[r²SCAN] tetragonal IrScSi₃ (space group I4mm), 193Ir Mössbauer parameters: Ir isomer shift relative to Ir metal = 0.96 mm/s
[r²SCAN] orthorhombic In₄IrSr (space group Cmcm), 193Ir Mössbauer parameters: Ir isomer shift relative to Ir metal = -0.08 mm/s
[r²SCAN] cubic CuHf₂Ir (space group Fm-3m), 193Ir Mössbauer parameters: Ir isomer shift relative to Ir metal = 2.05 mm/s, QS(Ir) = 0.00 mm/s
[r²SCAN] Y2IrSb (space group Amm2), 193Ir Mössbauer spectrum: Ir isomer shift relative to Ir metal = 1.49 mm/s
[r²SCAN] cubic CuIrNiSn (space group F-43m), 193Ir Mössbauer parameters: Ir isomer shift relative to Ir metal = -0.68 mm/s, QS(Ir) = 0.00 mm/s
[r²SCAN] hexagonal Al₃Ir₂NiY₃ (space group P-62m), 193Ir Mössbauer parameters: Ir isomer shift relative to Ir metal = 2.01 mm/s
[r²SCAN] IrCu3Zn4 (space group Pmma), 193Ir Mössbauer spectrum: Ir isomer shift relative to Ir metal = -0.38 mm/s
[r²SCAN] tetragonal IrNi₈ (space group I4/mmm), 193Ir Mössbauer parameters: Ir isomer shift relative to Ir metal = 1.05 mm/s
[r²SCAN+rVV10] monoclinic IrTa₂Te₆ (space group C2/m), 193Ir Mössbauer parameters: Ir isomer shift relative to Ir metal = -0.53 mm/s
[r²SCAN] Li4TiIrO6 (space group C2), 193Ir Mössbauer spectrum: Ir isomer shift relative to Ir metal = -0.99 mm/s
[r²SCAN+rVV10] La6Ir2Te3Se (space group C2/m), 193Ir Mössbauer spectrum: Ir isomer shift relative to Ir metal = 3.70 mm/s
[r²SCAN] hexagonal Ir₂PdZn₃Zr₃ (space group P-62m), 193Ir Mössbauer parameters: Ir isomer shift relative to Ir metal = 1.96 mm/s